Q: What does r2SCAN give for a neutral titanium-on-zirconium antisite defect (site 2 of 2) in rhombohedral CrTi2Zr2N5 (space group R3m) (40 atoms/cell)?
A: The density of states within about 0.4 eV of the Fermi level is 0.348 states/eV per atom, the spin polarisation near the Fermi level is -8.06 %, the net spin moment of the cell is 9.296 μB and the largest spin moment on one atom is 2.437 μB.